First-principles data

We ran DFT (r2SCAN) on B on Mg's site in MgO in Fm-3m (charge +1, B relaxed off the site) and found that its B off-site displacement Δr is 0.90 Å.

When Al(CH3)2Cl2* + Ti(CH3)Cl2* -> Ti(CH3)2Cl2* + Al(CH3)Cl2* on γ-TiAl(110) with Al termination is calculated with harmonic transition-state theory on r2SCAN+rVV10//rev-vdW-DF2 (remark: the same calculation in rev-vdW-DF2 missed its lab check on barriers; the energy of spin polarization is rev-vdW-DF2's; only an estimate, as no saddle converged; the slab's lower magnetic state isn't used), the lg(kf/s⁻¹) at 200 °C, site-normalised, unit coverages is 3.7, the lg(kf/s⁻¹) at 300 °C, site-normalised, unit coverages is 5.1 and the lg(kf/s⁻¹) at 400 °C, site-normalised, unit coverages is 6.1.

We ran r2SCAN+rVV10 on the reaction N-H* + SiH3Me → N-SiH2Me* + H2 (SiH3Me = methylsilane) on amorphous Si2N2O (1.7 NH2/nm², 3.4 OH/nm², 3.4 NH/nm²) (1.18 nm² cell) (remark: its edge-sharing tetrahedra may be unusually reactive; one patch of a glass that a learned potential made; the slab has a lower form) and found that its interatomic distance across the newly formed Si–N bond in the relaxed product is 1.73 Å.

When wurtzite GaN containing 8.33 at.% boron relative to total cations ((0001) film at -2% biaxial strain, one quasi-random Ga44B4N48 cell) is calculated with r2SCAN+rVV10 (remark: not checked against measurements), the c-axis longitudinal acoustic velocity with piezoelectric stiffening is 8.49 km/s.

We ran hybrid DFT (HSE06) on F_{i} in silicon (in the lowest form on its migration path) (remark: the same calculation in r2SCAN missed its lab check) and found that its isotropic elastic dipole in charge state -1 with the Fermi level at the VBM (positive for lattice expansion) is 3.3 eV.

We ran rev-vdW-DF2 on BuSH adsorbed on bare Ir(111) (coverage 0.98 per nm², intact) (remark: the same calculation in r2SCAN+rVV10 missed its lab check) and found that its ΔE_ads (negative means binding) is -1.69 eV.

When Si-terminated TaSi2(10-12) with an adlayer of Br atoms (1.53 nm² cell) is calculated with optB88-vdW//rev-vdW-DF2 (remark: not checked against measurements; the surface itself rearranges), the adsorbate formation energy averaged over the layer, 7.9 nm⁻², with the chemical potential set by Br2(g) is -1.70 eV and the adsorbate formation energy averaged over the layer, 9.2 nm⁻², with the chemical potential set by Br2(g) is -1.55 eV.

We ran rev-vdW-DF2 on the reaction Ti(CH3CH(CH3)O)4(NH2)* → Ti(CH3CH(CH3)O)3(NH2)* + CH3CH(CH3)O* on N/Ti-terminated TiN(100) (remark: this method puts whole depositions too far uphill) and found that its ΔrE for separately adsorbed species is 0.09 eV.

We ran ωB97M-V//r2SCAN+rVV10 on the reaction Sc(acac)* + F* + Sn(acac)2(g) → Sc(acac)2* + SnF(acac)(g) at a top Sc atom (originally bonded to 5 F) on ScF3(100) at its fivefold site (1.62 nm² cell) (remark: not checked against measurements; a state may be metastable; crowded by its periodic images) and found that its ligand uptake energy (negative = exothermic) is 0.11 eV.

When an H atom (of a hydroxyl; nearest O at 0.977 and 2.00 Å; its O has Ga at 1.88 Å (which has 4 O), In at 2.17 Å (5 O)) at interstitial H (charge +1; as a hydroxyl; nearest metals Ga at 2.3 Å, Zn at 2.5 Å, In at 2.6 Å, Ga at 2.8 Å and Zn at 3.4 Å) in amorphous InGaZnO4 of low density (5.24 g/cm³) is calculated with LAK on r2SCAN geometries (remark: such values missed their lab check, which had only other elements; a learned potential made the glass; includes a lasting rearrangement of the glass), the electric quadrupole coupling constant C_Q of the ²H nucleus is 0.259 MHz and the quadrupolar asymmetry is 0.11.

We ran DFT (r2SCAN) on heavily doped GaAs (F-43m) with 1.56% substitution of Ga by Sn ([Sn] = 3.4×10²⁰ cm⁻³) (periodic array of neutral dopants, at the undoped r2SCAN lattice, no spin-orbit coupling) (remark: not checked against measurements; the Fermi level is uncertain; the sampled k-points may miss some valleys) and found that its εF − εc is 0.625 eV.

When the gas-phase dissociation MoCp2F⁺ → MoCpF + Cp⁺ is calculated with ωB97M-V//ωB97X-D3(BJ) (remark: not checked against measurements), the dissociation energy (T = 0 K) is 5.64 eV.

We ran r2SCAN+rVV10 on a Ru atom (in O2Ru; bonded to 2 O, and to 4 Mo of the surface) of reacted RuO4 (split into ORu (on Mo) and 3 × O (on Mo)) on adsorbate-free Mo (110) facet (coverage 0.89 per nm²) (remark: other products may be lower) and found that its shortest Ru-O bond distance is 2.13 Å, its longest Ru–O bond is 2.14 Å, its shortest Ru(adsorbate)–Mo(surface) bond length is 2.43 Å, its Ru-Mo bond length to surface (max) is 2.69 Å and its height above the topmost non-hydrogen atom of the adsorbate-free surface is 1.7 Å.

When tetrakis(dimethylamido)hafnium adsorbed on a full inhibitor layer of butanethiol (bound by BuSH + OH* → C4H9S* + H2O; 3.3 per nm²), less one molecule per cell, on amorphous HfO2 with 6.7 OH/nm² (1.19 nm² cell, gas at 10 Pa) is calculated with transition-state theory on ωB97M-V//r2SCAN+rVV10 (remark: not checked against measurements; one patch of a glass that a learned potential made; with estimated vibrations), the log10(equilibrium coverage) of the molecularly adsorbed species at 250 °C, as a fraction of sites and with reactions neglected is -7.9.

We ran PBE0-D3(BJ)//ωB97X-D3(BJ) on the gas-phase dissociative ionization e⁻ + Fe(C4H6)(CO) → Fe(C4H6)⁺ + CO + 2 e⁻ (ligand: butadiene) (remark: not checked against measurements) and found that its Eth (thermochemical, 0 K) is 8.14 eV.

When strontium titanate in Pm-3m (cubic perovskite structure, in shear on (110) along [1-10], other stresses relaxed) is calculated with RPBE (remark: in r2SCAN the structure is unstable, or nearly so, even before it's strained), the true shear stress at a shear strain of 1.4% is 1.33 GPa, the true shear stress at a shear strain of 3.5% is 3.32 GPa, the true shear stress at a shear strain of 7% is 6.50 GPa, the true shear stress at a shear strain of 10.5% is 9.41 GPa, the true shear stress at a shear strain of 14% is 11.9 GPa and the true shear stress at a shear strain of 17.5% is 14.0 GPa.

We ran HISS on an O vacancy near the o-Hf0.5Zr0.5O2(100)/a-SiO2 interface (0.3 Å into the orthorhombic Hf0.5Zr0.5O2 from interface 1, at a site bonded to 1 Hf + 1 Si + 1 Zr) (remark: one site in one model; a metastable level in HSE06; the same calculation in HSE06 missed its lab check) and found that its Fermi energy, from the orthorhombic Hf0.5Zr0.5O2 VBM, at which charge states +2 and +1 are equally stable is 5.31 eV and its Fermi energy, from the orthorhombic Hf0.5Zr0.5O2 VBM, at which charge states +1 and 0 are equally stable is 3.77 eV.

We ran RPBE//rev-vdW-DF2 on cyclic CH(SiI3)CHCHCHCH adsorbed on Si-terminated NbSi2(10-12) (remark: the same calculation in rev-vdW-DF2 missed its lab check) and found that its binding energy to the surface (negative if bound) is 0.32 eV and its ΔE_form (ref. HI(g), SiH4(g), CH4(g), H2(g)) is 5.19 eV.

We ran transition-state theory on RPBE with r2SCAN+rVV10's prefactor on a single Ru adatom on two layers of pseudomorphic Au on Ru(0001) (remark: not checked against measurements; the adatom is metastable, as it's lower once it enters or rearranges the surface; the added element's arrangement is assumed) and found that its surface-diffusion hop rate per path, lowest-barrier direction, 25 °C is 0.36 s⁻¹, its surface-diffusion hop rate per path, lowest-barrier direction, 100 °C is 130 s⁻¹, its surface-diffusion hop rate per path, lowest-barrier direction, 250 °C is 110000 s⁻¹ and its surface-diffusion hop rate per path, lowest-barrier direction, 400 °C is 4.8e+06 s⁻¹.

We ran ωB97M-V//ωB97X-D3(BJ) on the gas-phase dissociative ionization e⁻ + Si(NH2)(NMe2)3 → Si(NH2)(NMe2)2⁺ + NMe2 + 2 e⁻ (remark: not checked against measurements) and found that its Eth (thermochemical, 0 K) is 9.21 eV.

When wurtzite AlN with Mg on 8.33% of the cation sites and Si on 8.33% of the cation sites ((0001) film at -2% biaxial strain, one quasi-random Al40Mg4Si4N48 cell, single domain) is calculated with DFT-PBEsol (remark: not checked against measurements), the elastic stiffness C11 is 398 GPa, the elastic stiffness C12 is 160 GPa, the elastic stiffness C13 is 108 GPa, the elastic stiffness C33 is 389 GPa and the elastic stiffness C44 is 98 GPa.

When the reaction N-H* + Mo(MeCp)(CO)2(NO) → N-Mo(CO)2(NO)* + MeCpH (Mo(MeCp)(CO)2(NO) = dicarbonyl(methylcyclopentadienyl)(nitrosyl)molybdenum) at a full inhibitor layer of acetylacetone (enol) (bound by Hacac + NH2* → C5H7O2* + NH3; 3.4 per nm²), less one molecule per cell, on a-Si3N4 with 4.3 NH2/nm² and 4.3 NH/nm² (1.16 nm² cell, gas at 10 Pa) is calculated with transition-state theory on r2SCAN+rVV10 (remark: not checked against measurements; an unconfirmed saddle; its edge-sharing tetrahedra may be unusually reactive; one patch of a glass that a learned potential made; the separated products may be too high; the slab has a lower form; with estimated vibrations), the log₁₀ of the net reaction rate per surface site (s⁻¹) at 150 °C, side reactions ignored is -21.6, the log₁₀ of the net reaction rate per surface site (s⁻¹) at 250 °C, side reactions ignored is -17.9 and the log₁₀ of the net reaction rate per surface site (s⁻¹) at 350 °C, side reactions ignored is -15.4.

When Er-doped monoclinic Hf0.5Zr0.5O2 (P21/c) with Er on 6.25% of cation sites and charge-compensating vacancies on 1.56% of O sites (clamped to the polar phase's (111) plane at 0% biaxial strain, in its own lowest orientation, one quasi-random Hf15Zr15Er2O63 cell) is calculated with r2SCAN+rVV10 (remark: the monoclinic phase is strongly distorted), the mean Bader net atomic charge on erbium is 2.22 e, the mean Bader net atomic charge on hafnium is 2.73 e, the mean Bader net atomic charge on zirconium is 2.69 e and the mean Bader net atomic charge on oxygen is -1.36 e.

We ran PBEsol + a Boltzmann size-effect model on Os in P63/mmc (averaged over orientations, single crystal with fully diffuse surfaces) and found that its electrical resistivity as a 5 nm thin film at 295 K is 12.6 μΩ·cm, its electrical resistivity as a 10 nm thin film at 295 K is 9.78 μΩ·cm, its electrical resistivity as a 20 nm thin film at 295 K is 8.30 μΩ·cm and its electrical resistivity as a 50 nm thin film at 295 K is 7.45 μΩ·cm.